PET-OMAD-S (machine-learned potential) run on Mg2Rb4IClBr6 in C2/m finished: polycrystalline transverse sound velocity = 1.471 km/s, Debye temperature from elastic constants = 150.7 K
PBEsol run on Nb2TiSi6 in C222 finished: polycrystalline transverse sound velocity = 5.221 km/s, Debye temperature from elastic constants = 707.4 K